Relaxed structures from a DFT study of an adatom of Sn on free-standing monolayer InSe

They can include metastable forms and reference structures, such as a clean host or a free molecule. Learned potentials proposed many of the starting structures, and made any amorphous part.

A slab (In72Se72Sn, charge +2), relaxed in r2SCAN+rVV10:
145
Lattice="24.0428 0 0 -12.0214 20.8217 0 0 0 21" pbc="T T F"
Se 0.004 2.426 6.991
Se -9.918 19.612 6.994
Se 9.926 19.611 6.991
Se 4.039 2.332 7.126
Se 20.009 2.331 7.125
Se 12.023 16.163 7.125
Se 8.031 2.316 7.182
Se 12.022 2.312 7.19
Se 16.015 2.316 7.178
Se -2.012 5.818 7.165
Se 2.015 5.819 7.165
Se 6.021 5.798 7.182
Se 10.022 5.787 7.19
Se 14.023 5.787 7.188
Se 18.025 5.798 7.178
Se -4.007 9.265 7.189
Se 0.001 9.271 7.18
Se 4.01 9.265 7.19
Se 8.013 9.257 7.192
Se 12.022 9.252 7.189
Se 16.032 9.257 7.19
Se -6.002 12.72 7.189
Se -2 12.727 7.192
Se 2.002 12.727 7.192
Se 6.005 12.721 7.189
Se 10.013 12.713 7.18
Se 14.033 12.713 7.181
Se -7.988 16.17 7.166
Se -3.992 16.188 7.182
Se 0.001 16.193 7.191
Se 3.995 16.188 7.179
Se 7.993 16.172 7.165
Se -5.974 19.658 7.165
Se -1.993 19.662 7.19
Se 1.997 19.662 7.188
Se 5.98 19.658 7.165
In 0.003 0.002 7.929
In 4.03 0.008 8.349
In 20.021 0.006 8.347
In 2.021 3.486 8.348
In 22.029 3.484 8.345
In 10.016 17.335 8.348
In 14.032 17.334 8.346
In 6.043 3.49 8.441
In 18.003 3.489 8.437
In 0.002 6.968 8.44
In 12.023 13.848 8.439
In -5.987 17.34 8.442
In 5.99 17.34 8.439
In 8.043 0.008 8.46
In 12.023 0.003 8.472
In 16.004 0.008 8.457
In 10.032 3.48 8.468
In 14.015 3.48 8.465
In 8.029 6.949 8.468
In 12.023 6.942 8.471
In 16.017 6.948 8.465
In 4.028 6.962 8.46
In 20.017 6.961 8.457
In -6.011 10.411 8.472
In -2.003 10.42 8.468
In 2.005 10.42 8.469
In 6.014 10.412 8.473
In 10.02 10.398 8.467
In 14.025 10.398 8.467
In -4 13.878 8.469
In 0.001 13.882 8.472
In 4.002 13.878 8.468
In 8.009 13.857 8.458
In 16.037 13.855 8.46
In -1.995 17.349 8.469
In 1.998 17.349 8.467
In 0 0.003 10.681
In 4.123 0.088 11.143
In 19.929 0.086 11.143
In 2.135 3.526 11.142
In 21.91 3.524 11.141
In 10.038 17.217 11.143
In 14.007 17.211 11.141
In 8.042 0.009 11.248
In 16.007 0.01 11.244
In 6.075 3.509 11.232
In 17.971 3.508 11.228
In 0.001 6.954 11.222
In 4.028 6.96 11.247
In 20.017 6.959 11.245
In 12.022 13.811 11.23
In 8.011 13.858 11.246
In 16.035 13.856 11.247
In -5.999 17.347 11.223
In 6.001 17.346 11.22
In 12.024 0.003 11.26
In 10.036 3.48 11.256
In 14.011 3.48 11.253
In 12.023 6.942 11.258
In 8.031 6.952 11.256
In 16.015 6.952 11.253
In -6.011 10.411 11.259
In -2.001 10.416 11.254
In 2.003 10.416 11.255
In 6.013 10.413 11.261
In 10.018 10.395 11.255
In 14.027 10.394 11.254
In -4.002 13.881 11.255
In 0.001 13.882 11.258
In 4.005 13.882 11.254
In -2 17.35 11.255
In 2.003 17.35 11.254
Se 0.003 2.194 12.264
Se -10.122 19.728 12.26
Se 10.128 19.728 12.265
Se 4.029 2.327 12.497
Se 8.023 2.316 12.532
Se 12.024 2.313 12.54
Se 16.024 2.316 12.529
Se 20.016 2.327 12.495
Se -1.995 5.752 12.493
Se 1.997 5.754 12.495
Se 6.016 5.791 12.532
Se 10.02 5.786 12.539
Se 14.026 5.785 12.537
Se 18.029 5.79 12.529
Se 0.001 9.238 12.528
Se -4.001 9.251 12.536
Se 4.004 9.253 12.537
Se 8.014 9.257 12.541
Se 12.023 9.255 12.538
Se 16.031 9.256 12.54
Se -6.01 12.731 12.538
Se -2.003 12.725 12.536
Se 2.006 12.725 12.536
Se 6.013 12.733 12.537
Se 10.017 12.72 12.531
Se 14.028 12.72 12.531
Se -8.038 16.219 12.495
Se -4.021 16.204 12.528
Se 0.002 16.197 12.536
Se 4.023 16.204 12.527
Se 8.039 16.22 12.494
Se 12.022 16.173 12.497
Se -6.039 19.676 12.497
Se -2.006 19.664 12.538
Se 2.012 19.664 12.536
Se 6.045 19.675 12.493
Sn 0.009 0.003 14.009

A slab (In72Se72Sn, charge +2), relaxed in r2SCAN+rVV10:
145
Lattice="24.0428 0 0 -12.0214 20.8217 0 0 0 21" pbc="T T F"
Se 0.026 2.329 7.028
Se 20.01 2.328 7.029
Se 10.017 19.635 7.028
Se -2.004 5.852 7.062
Se -4.012 9.272 7.142
Se 0.005 9.272 7.143
Se -2.003 12.73 7.144
Se -8.001 16.181 7.141
Se -4.002 16.192 7.144
Se -0.004 16.192 7.145
Se 3.994 16.181 7.144
Se -9.958 19.63 7.06
Se 5.951 19.63 7.063
Se -5.992 19.66 7.141
Se 1.985 19.66 7.143
Se 4.027 2.314 7.152
Se 8.018 2.316 7.159
Se 12.018 2.316 7.16
Se 16.008 2.314 7.154
Se 2.014 5.801 7.153
Se 6.017 5.788 7.162
Se 10.018 5.785 7.167
Se 14.018 5.787 7.163
Se 18.021 5.801 7.154
Se 4.011 9.257 7.16
Se 8.015 9.254 7.167
Se 12.02 9.253 7.167
Se 16.025 9.256 7.16
Se -6.011 12.724 7.151
Se 2.004 12.724 7.152
Se 6.01 12.72 7.16
Se 10.017 12.717 7.162
Se 14.025 12.72 7.159
Se 8.004 16.177 7.153
Se 12.031 16.177 7.152
Se -2.003 19.666 7.151
In -2.004 3.509 8.208
In -11.988 20.802 8.207
In 7.981 20.803 8.209
In 2.005 3.471 8.348
In 18.031 3.471 8.35
In 10.018 17.35 8.349
In 8.025 0.001 8.431
In 12.011 0.001 8.432
In 6.035 3.483 8.437
In 10.018 3.475 8.441
In 14.001 3.483 8.439
In 8.022 6.945 8.446
In 12.014 6.945 8.446
In -4.005 6.967 8.398
In -0.001 6.967 8.398
In 4.03 6.956 8.437
In 16.006 6.955 8.439
In -6.016 10.419 8.431
In -2.004 10.426 8.42
In 2.009 10.419 8.432
In 6.015 10.408 8.442
In 10.018 10.402 8.446
In 14.021 10.408 8.441
In -8.01 13.872 8.431
In -4.006 13.882 8.425
In -0.002 13.882 8.426
In 4.002 13.872 8.433
In 8.013 13.854 8.439
In 12.023 13.854 8.437
In -9.994 17.339 8.396
In -5.998 17.344 8.419
In -2.004 17.35 8.425
In 1.99 17.344 8.421
In 5.987 17.339 8.399
In -7.992 20.807 8.396
In 3.985 20.807 8.399
In -2.004 3.601 10.978
In -11.907 20.756 10.976
In 7.901 20.756 10.979
In 2.163 3.563 11.149
In 10.018 17.167 11.149
In 8.023 -0.001 11.217
In 12.013 -0.002 11.219
In 6.049 3.485 11.225
In 10.018 3.475 11.229
In 13.986 3.485 11.227
In 17.873 3.562 11.15
In 8.023 6.945 11.234
In 12.013 6.945 11.234
In -4.015 6.968 11.186
In 0.008 6.968 11.186
In 4.039 6.967 11.226
In 15.997 6.967 11.227
In -6.014 10.419 11.218
In -2.004 10.422 11.207
In 2.006 10.419 11.218
In 6.014 10.409 11.23
In 10.018 10.401 11.234
In 14.021 10.409 11.229
In 8.007 13.841 11.227
In 12.028 13.841 11.226
In -8.009 13.874 11.217
In -4.005 13.882 11.212
In -0.002 13.882 11.213
In 4.001 13.875 11.219
In -9.998 17.331 11.185
In -6.001 17.346 11.205
In -2.004 17.349 11.212
In 1.994 17.346 11.208
In 5.991 17.33 11.187
In -7.986 20.815 11.185
In 3.979 20.815 11.188
Se -0.063 2.277 12.31
Se 20.099 2.277 12.313
Se 10.018 19.738 12.311
Se -2.004 5.755 12.447
Se -10.043 19.679 12.446
Se 6.036 19.679 12.448
Se 4.009 2.304 12.487
Se 8.017 2.306 12.509
Se 12.018 2.306 12.511
Se 16.026 2.304 12.489
Se 1.997 5.79 12.488
Se 6.012 5.785 12.513
Se 10.018 5.781 12.514
Se 14.023 5.785 12.515
Se 18.039 5.79 12.489
Se -4.003 9.248 12.488
Se -0.005 9.248 12.488
Se 4.002 9.261 12.51
Se 8.012 9.255 12.514
Se 12.023 9.255 12.514
Se 16.033 9.261 12.51
Se -6.007 12.727 12.497
Se -2.004 12.723 12.492
Se 1.999 12.727 12.498
Se 6.003 12.725 12.511
Se 10.018 12.723 12.514
Se 14.033 12.725 12.51
Se -8.018 16.202 12.486
Se -4.009 16.195 12.492
Se 0 16.195 12.493
Se 4.01 16.202 12.489
Se 8.005 16.197 12.489
Se 12.031 16.197 12.488
Se -6.019 19.664 12.486
Se -2.004 19.66 12.498
Se 2.011 19.664 12.489
Sn 22.04 1.157 13.972

A slab (In72Se72Sn), relaxed in r2SCAN+rVV10:
145
Lattice="24.0428 0 0 -12.0214 20.8217 0 0 0 21" pbc="T T F"
Se 16.017 2.434 6.898
Se 1.915 19.622 6.878
Se 12.001 2.323 7.017
Se 9.995 5.795 7.043
Se 14.003 5.849 7.011
Se 12.007 9.286 7.042
Se 12.081 16.163 6.955
Se -0.026 2.306 7.107
Se 3.978 2.31 7.101
Se 7.987 2.315 7.057
Se 19.993 2.285 7.112
Se -2.015 5.763 7.108
Se 1.985 5.77 7.106
Se 5.986 5.78 7.083
Se 18.033 5.815 7.057
Se 0.001 9.243 7.104
Se 3.996 9.245 7.103
Se -3.993 9.262 7.079
Se 7.996 9.258 7.081
Se 16.035 9.284 7.052
Se -5.99 12.73 7.065
Se -1.984 12.725 7.087
Se 2.018 12.726 7.104
Se 5.996 12.715 7.092
Se 10.006 12.745 7.066
Se 14.035 12.732 7.059
Se -7.995 16.197 7.064
Se -3.999 16.194 7.062
Se 0.004 16.182 7.064
Se -10.03 19.667 7.075
Se -6.022 19.671 7.076
Se -2.029 19.668 7.051
Se 5.931 19.716 7.056
Se 9.97 19.723 7.085
Se 4.056 16.224 7.18
Se 7.904 16.238 7.166
In 10.064 17.343 8.148
In 15.834 0.116 8.212
In 14.027 3.506 8.244
In 8.013 0.006 8.343
In 10.009 3.471 8.308
In 17.978 3.485 8.325
In 8.001 6.932 8.343
In 12.002 6.962 8.307
In 16.018 6.96 8.313
In -6.002 10.417 8.343
In 10.009 10.418 8.332
In 14.023 10.414 8.327
In -7.996 13.881 8.332
In -3.991 13.889 8.349
In 7.996 13.886 8.333
In 12.03 13.895 8.314
In -10.014 17.342 8.314
In -5.992 17.356 8.342
In -1.994 17.359 8.33
In 1.984 17.412 8.312
In 0.024 20.812 8.274
In 21.986 3.439 8.374
In 1.973 3.459 8.384
In 5.998 3.464 8.356
In -0.02 6.926 8.382
In 3.988 6.927 8.374
In 20.024 6.946 8.357
In -2 10.415 8.367
In 1.997 10.41 8.378
In 5.998 10.402 8.372
In 0.01 13.892 8.368
In 4.011 13.886 8.388
In -8.024 20.813 8.36
In 12.003 20.809 8.36
In 5.957 17.539 8.475
In 7.925 20.801 8.47
In 10.174 17.289 10.891
In 16.229 0.139 10.973
In 14.008 3.515 11.029
In 8.068 0.003 11.127
In 12.156 -0.002 11.065
In 6.004 3.456 11.141
In 10.016 3.46 11.092
In 17.962 3.55 11.126
In -4.012 6.949 11.141
In 8.006 6.917 11.127
In 12.01 6.945 11.09
In 16.007 6.974 11.099
In -5.995 10.418 11.129
In 10.038 10.363 11.117
In 14.028 10.413 11.111
In 8.06 13.668 11.11
In -7.982 13.878 11.115
In -3.978 13.895 11.134
In 12.047 13.874 11.106
In -9.979 17.336 11.108
In -5.971 17.356 11.126
In -1.965 17.37 11.115
In 2.046 17.415 11.101
In -7.984 20.811 11.146
In 19.122 0.047 11.17
In 1.967 3.446 11.171
In 21.951 3.378 11.155
In -0.033 6.907 11.166
In 3.986 6.915 11.159
In -1.993 10.423 11.151
In 1.993 10.399 11.163
In 5.999 10.375 11.159
In 0.032 13.908 11.152
In 4.028 13.866 11.165
In -11.955 20.802 11.153
In 6.001 17.483 11.306
Se 9.849 19.646 12.064
Se 8.149 16.117 12.227
Se 12.04 2.318 12.326
Se 2.208 19.74 12.316
Se -0.044 2.27 12.443
Se 3.997 2.299 12.423
Se 8.024 2.315 12.401
Se 19.903 2.287 12.411
Se 15.95 2.401 12.365
Se -2.042 5.727 12.413
Se 1.983 5.761 12.442
Se 6.006 5.77 12.419
Se 10.022 5.772 12.379
Se 14.004 5.811 12.36
Se 18 5.851 12.41
Se -0.01 9.234 12.432
Se 3.998 9.232 12.437
Se 8.026 9.233 12.407
Se 12.036 9.243 12.397
Se -3.999 9.267 12.418
Se 16.027 9.28 12.394
Se -5.987 12.734 12.404
Se -1.977 12.744 12.419
Se 2.017 12.718 12.437
Se 10.085 12.669 12.421
Se 14.043 12.732 12.385
Se -7.985 16.191 12.392
Se -3.968 16.211 12.404
Se 0.05 16.24 12.395
Se 4 16.185 12.425
Se 12.041 16.194 12.39
Se -9.982 19.625 12.432
Se -5.966 19.665 12.407
Se -1.911 19.691 12.361
Se 6.029 12.694 12.456
Se 6.509 19.206 13.276
Sn 8.792 18.134 14.122

A slab (In72Se72Sn, net moment 2 μB), relaxed in r2SCAN+rVV10:
145
Lattice="24.0428 0 0 -12.0214 20.8217 0 0 0 21" pbc="T T F"
Se 20 2.283 6.733
Se -1.995 5.844 6.736
Se 3.995 2.346 6.805
Se 8.012 2.312 6.812
Se 12.018 2.312 6.807
Se 16.017 2.31 6.797
Se -0.031 2.375 6.788
Se 6.009 5.802 6.809
Se 10.017 5.787 6.814
Se 14.024 5.786 6.806
Se 18.034 5.787 6.795
Se -4.013 9.272 6.812
Se 0.005 9.265 6.82
Se 4.005 9.252 6.829
Se 8.015 9.26 6.824
Se 12.021 9.258 6.82
Se 16.027 9.26 6.814
Se -6.018 12.736 6.826
Se -2.006 12.731 6.822
Se 2.003 12.725 6.824
Se 6.01 12.722 6.828
Se 10.02 12.728 6.83
Se 14.023 12.73 6.836
Se -8.023 16.204 6.841
Se -4.014 16.197 6.83
Se -0.003 16.193 6.821
Se 4.003 16.188 6.819
Se 8.014 16.191 6.827
Se 12.02 16.194 6.831
Se -6 19.66 6.8
Se -2.004 19.663 6.817
Se 1.997 19.659 6.81
Se 5.998 19.651 6.804
Se 10.001 19.655 6.796
Se 2.001 5.771 6.857
Se -10.027 19.688 6.861
In 23.991 0.073 8.026
In 4.039 0.037 8.054
In 8.018 0.002 8.09
In 12.023 0.002 8.087
In 16.023 0.001 8.078
In 20.017 0.012 8.065
In 1.974 3.453 8.126
In 6.013 3.489 8.081
In 10.019 3.471 8.085
In 14.025 3.47 8.081
In 18.042 3.46 8.054
In 21.95 3.533 8.057
In -3.993 6.94 8.063
In -0.02 6.945 8.089
In 4.008 6.94 8.108
In 8.015 6.943 8.093
In 12.025 6.939 8.088
In 16.035 6.937 8.078
In -6.013 10.414 8.094
In -2.005 10.413 8.092
In 2.003 10.413 8.103
In 6.008 10.408 8.103
In 10.019 10.409 8.1
In 14.027 10.406 8.098
In -8.015 13.883 8.11
In -4.008 13.88 8.101
In -0.001 13.88 8.099
In 4.004 13.88 8.101
In 8.011 13.878 8.104
In 12.019 13.88 8.11
In 6.002 17.35 8.093
In -6.011 17.361 8.101
In -2.002 17.353 8.097
In 2.002 17.351 8.093
In 10.013 17.357 8.097
In 14.013 17.363 8.098
In 23.941 0.041 10.8
In 4.118 0.065 10.828
In 18.062 3.46 10.839
In 8.035 0.003 10.878
In 12.031 0.003 10.872
In 16.03 0.005 10.863
In 20.029 0.01 10.856
In -1.891 3.425 10.869
In 1.976 3.428 10.924
In 6.018 3.479 10.866
In 10.029 3.47 10.869
In 14.037 3.468 10.866
In -3.984 6.916 10.85
In -0.016 6.926 10.876
In 4.008 6.93 10.891
In 8.017 6.937 10.878
In 12.029 6.936 10.873
In 16.039 6.932 10.862
In -6.003 10.398 10.879
In -2.003 10.403 10.878
In 2.003 10.405 10.887
In 6.006 10.403 10.888
In 10.017 10.4 10.885
In 14.029 10.398 10.883
In -8.002 13.858 10.896
In -4.004 13.875 10.886
In 0.001 13.877 10.884
In 4.004 13.878 10.886
In 8.008 13.873 10.888
In 12.012 13.858 10.897
In 14.015 17.22 10.885
In 10.006 17.348 10.881
In -6.006 17.355 10.886
In -1.998 17.35 10.881
In 2.004 17.351 10.878
In 6.005 17.351 10.877
Se -10.004 19.686 11.981
Se 8.025 2.317 12.143
Se 12.032 2.315 12.146
Se 16.045 2.317 12.13
Se 20.061 2.318 12.118
Se -2.004 5.762 12.148
Se 10.024 5.781 12.148
Se 14.034 5.781 12.143
Se 18.045 5.771 12.121
Se -4.003 9.236 12.142
Se 2.01 19.667 12.148
Se 6.013 19.669 12.139
Se 4.036 2.314 12.183
Se 1.996 5.769 12.152
Se 6.02 5.78 12.161
Se -0.001 9.244 12.153
Se 4.005 9.246 12.165
Se 8.014 9.248 12.16
Se 12.024 9.247 12.157
Se 16.034 9.242 12.151
Se -6.001 12.711 12.167
Se -2.002 12.718 12.159
Se 2.002 12.721 12.162
Se 6.006 12.719 12.163
Se 10.009 12.712 12.169
Se 14.026 12.714 12.165
Se -7.998 16.179 12.182
Se -4.006 16.194 12.157
Se 0.002 16.193 12.157
Se 4.005 16.194 12.157
Se 8.008 16.191 12.157
Se 11.996 16.176 12.189
Se -5.995 19.668 12.167
Se -1.992 19.665 12.154
Se 10.012 19.662 12.153
Se 0.126 2.152 12.374
Sn 1.502 0.35 14.267

A slab (In72Se72Sn, net moment 2 μB), relaxed in r2SCAN+rVV10:
145
Lattice="24.0428 0 0 -12.0214 20.8217 0 0 0 21" pbc="T T F"
Se 20.041 2.359 6.731
Se 5.96 19.627 6.732
Se -0.004 2.332 6.794
Se 4.002 2.314 6.828
Se 8.004 2.312 6.831
Se 12.012 2.312 6.807
Se 16.024 2.309 6.79
Se -2.001 5.801 6.801
Se 2.002 5.785 6.825
Se 6.005 5.78 6.826
Se 10.01 5.782 6.814
Se 14.019 5.784 6.8
Se 18.026 5.796 6.793
Se -4.008 9.262 6.805
Se 0.001 9.261 6.815
Se 4.005 9.255 6.824
Se 8.005 9.25 6.818
Se 12.014 9.254 6.808
Se 16.024 9.258 6.801
Se -6.013 12.725 6.812
Se -2.007 12.728 6.817
Se 2 12.724 6.819
Se 6.008 12.727 6.825
Se 9.997 12.716 6.803
Se 14.022 12.727 6.807
Se -8.009 16.187 6.796
Se -4.017 16.199 6.825
Se -0.011 16.193 6.816
Se 3.997 16.185 6.815
Se 11.982 16.189 6.804
Se -6.029 19.667 6.837
Se -2.022 19.665 6.82
Se 1.982 19.661 6.805
Se 9.944 19.661 6.784
Se 8.02 16.203 6.854
Se -10.047 19.661 6.859
In 23.948 0.008 8.023
In 18.042 3.467 8.049
In 3.986 0.004 8.095
In 8.008 0 8.105
In 12.013 0 8.087
In 19.931 0.047 8.055
In 1.992 3.471 8.094
In 6.006 3.473 8.106
In 10.02 3.471 8.091
In 14.027 3.466 8.07
In 22.016 3.48 8.064
In -0.007 6.949 8.09
In 4.005 6.944 8.1
In 8.012 6.94 8.094
In 12.021 6.938 8.081
In 16.025 6.941 8.075
In 20.028 6.944 8.074
In -2.007 10.412 8.089
In 2 10.415 8.097
In 6.009 10.414 8.099
In 10.012 10.409 8.087
In 14.021 10.409 8.079
In 18.027 10.408 8.082
In -4.012 13.879 8.092
In -0.003 13.882 8.094
In 4.001 13.881 8.098
In 8.012 13.88 8.104
In 12.002 13.868 8.076
In 16.025 13.877 8.085
In -6.023 17.346 8.097
In 14.005 17.305 8.052
In -2.007 17.352 8.095
In 1.998 17.351 8.086
In 5.993 17.366 8.085
In 10.013 17.388 8.124
In 4.011 20.809 8.058
In 23.95 0.068 10.797
In 18.053 3.449 10.835
In 14.02 17.223 10.826
In 4.037 20.814 10.844
In 8.036 0.001 10.891
In 12.033 -0.001 10.872
In 4.114 0.074 10.883
In 1.997 3.482 10.879
In 6.022 3.49 10.892
In 10.027 3.473 10.876
In 14.033 3.466 10.855
In 22.021 3.472 10.854
In -0.006 6.946 10.874
In 4.007 6.95 10.884
In 8.02 6.946 10.879
In 12.026 6.936 10.866
In 16.033 6.932 10.86
In 20.028 6.938 10.86
In -2.007 10.411 10.874
In 2.001 10.415 10.882
In 6.012 10.419 10.884
In 10.018 10.411 10.872
In 14.027 10.402 10.863
In 18.031 10.401 10.867
In -4.007 13.877 10.876
In 0.001 13.882 10.879
In 4.009 13.885 10.883
In 8.021 13.886 10.887
In 12.015 13.87 10.862
In 16.032 13.863 10.873
In -6.015 17.346 10.882
In -2 17.351 10.88
In 2.007 17.355 10.872
In 6.013 17.373 10.872
In 10.039 17.398 10.922
In 8.109 20.748 10.868
Se -10.033 19.643 11.977
Se -0.006 2.321 12.15
Se 12.031 2.315 12.144
Se 16.042 2.309 12.114
Se 20.039 2.29 12.116
Se -2.01 5.781 12.137
Se 14.028 5.777 12.136
Se 18.033 5.768 12.126
Se -4.01 9.248 12.143
Se 16.028 9.245 12.14
Se 12.023 9.25 12.141
Se -6.009 12.714 12.149
Se 14.024 12.713 12.139
Se 4.012 16.201 12.148
Se 8.021 16.209 12.148
Se 2.018 19.671 12.136
Se 6.026 19.677 12.144
Se 4.007 2.345 12.186
Se 8.021 2.317 12.159
Se 2 5.791 12.155
Se 6.014 5.797 12.164
Se 10.022 5.785 12.151
Se -0.004 9.257 12.154
Se 4.006 9.261 12.159
Se 8.016 9.257 12.154
Se -2.004 12.724 12.152
Se 2.002 12.727 12.157
Se 6.013 12.731 12.161
Se 10.022 12.718 12.156
Se -8.012 16.179 12.163
Se -4.01 16.194 12.152
Se 0.003 16.196 12.152
Se 12.032 16.168 12.181
Se -5.991 19.658 12.179
Se -1.99 19.663 12.161
Se 10.214 19.636 12.372
Sn 12.475 19.348 14.269

A slab (In72Se72Sn, charge +1, net moment 1 μB), relaxed in r2SCAN+rVV10:
145
Lattice="24.0428 0 0 -12.0214 20.8217 0 0 0 21" pbc="T T F"
Se 0.001 2.374 6.845
Se 4.013 2.313 6.936
Se 20.031 2.313 6.936
Se -2.006 5.802 6.924
Se 2.008 5.801 6.925
Se 6.011 5.779 6.942
Se 10.019 5.775 6.946
Se 14.027 5.775 6.946
Se 18.034 5.779 6.942
Se 8.01 9.243 6.937
Se 12.023 9.241 6.934
Se 16.036 9.243 6.936
Se -4.004 9.257 6.938
Se 0.001 9.266 6.934
Se 4.007 9.257 6.938
Se -6.001 12.717 6.936
Se -2.001 12.729 6.942
Se 2.003 12.729 6.943
Se 6.004 12.717 6.937
Se 10.007 12.703 6.921
Se 14.038 12.704 6.921
Se -7.992 16.174 6.914
Se -4.001 16.195 6.947
Se 4.003 16.195 6.946
Se 7.995 16.175 6.916
Se 12.022 16.152 6.869
Se -9.986 19.636 6.879
Se 9.988 19.636 6.876
Se 8.017 2.309 6.954
Se 12.023 2.308 6.956
Se 16.028 2.309 6.954
Se 0.001 16.199 6.951
Se -6.003 19.664 6.957
Se -2.002 19.665 6.958
Se 2.005 19.665 6.958
Se 6.005 19.664 6.957
In 0 0.026 8.002
In 10.026 17.31 8.135
In 14.019 17.307 8.134
In 8.026 0.003 8.235
In 12.023 -0.001 8.236
In 16.02 0.003 8.235
In -2.002 3.489 8.177
In 2.004 3.488 8.179
In 6.02 3.474 8.22
In 10.023 3.469 8.23
In 14.023 3.469 8.23
In 18.025 3.474 8.221
In -4.01 6.948 8.213
In 4.013 6.948 8.213
In 8.017 6.935 8.219
In 12.023 6.932 8.22
In 16.028 6.935 8.219
In 0.001 6.955 8.203
In -6.009 10.405 8.215
In -2.003 10.416 8.216
In 2.005 10.416 8.216
In 6.012 10.405 8.216
In 10.017 10.392 8.207
In 14.028 10.392 8.207
In 12.022 13.844 8.18
In -4.004 13.877 8.219
In 0.001 13.882 8.223
In 4.006 13.878 8.219
In 8.011 13.861 8.203
In 16.035 13.861 8.203
In -6.006 17.34 8.213
In -2 17.35 8.23
In 2.003 17.35 8.23
In 6.008 17.34 8.213
In -8.019 20.819 8.183
In 8.023 20.818 8.182
In -0.002 0.126 10.764
In 10.036 17.232 10.917
In 14.01 17.228 10.915
In 8.028 0.005 11.021
In 12.023 0 11.022
In 16.017 0.006 11.022
In 4.09 0.08 10.979
In 19.957 0.079 10.978
In -2.003 3.504 10.965
In 2.005 3.504 10.967
In 6.029 3.491 11.007
In 10.023 3.471 11.016
In 14.022 3.471 11.016
In 18.016 3.491 11.008
In 8.02 6.941 11.005
In 12.023 6.934 11.006
In 16.025 6.94 11.005
In -4.01 6.951 10.998
In 0.001 6.96 10.988
In 4.013 6.951 10.998
In -6.01 10.406 11.001
In -2.003 10.418 11.001
In 2.006 10.418 11.001
In 6.013 10.407 11.002
In 10.018 10.392 10.993
In 14.027 10.391 10.993
In 12.022 13.834 10.969
In -4.006 13.88 11.005
In 0.001 13.883 11.008
In 4.009 13.881 11.005
In 8.012 13.857 10.991
In 16.034 13.857 10.991
In -6.014 17.345 10.996
In -2.003 17.35 11.015
In 2.005 17.349 11.016
In 6.016 17.345 10.996
Se -10.091 19.644 12.108
Se 10.093 19.644 12.114
Se 0.001 2.299 12.229
Se 3.993 2.344 12.282
Se 8.011 2.317 12.294
Se 12.023 2.313 12.297
Se 16.034 2.317 12.295
Se 20.053 2.343 12.28
Se -1.997 5.789 12.266
Se 2 5.789 12.266
Se 6.009 5.792 12.285
Se 10.018 5.784 12.288
Se 14.027 5.784 12.288
Se 18.036 5.792 12.285
Se 12.023 9.25 12.277
Se -4.004 9.257 12.28
Se 0.001 9.26 12.277
Se 4.007 9.257 12.28
Se 8.015 9.252 12.28
Se 16.03 9.252 12.28
Se -6.012 12.722 12.279
Se -2.005 12.728 12.283
Se 2.007 12.728 12.283
Se 6.015 12.723 12.279
Se 10.021 12.712 12.264
Se 14.024 12.712 12.263
Se -8.033 16.19 12.261
Se -4.02 16.198 12.283
Se 0.001 16.195 12.291
Se 4.022 16.198 12.284
Se 8.036 16.191 12.261
Se 12.023 16.162 12.267
Se -6.027 19.664 12.286
Se -2.005 19.662 12.299
Se 2.008 19.662 12.299
Se 6.031 19.664 12.285
Sn 12.027 19.626 14.155
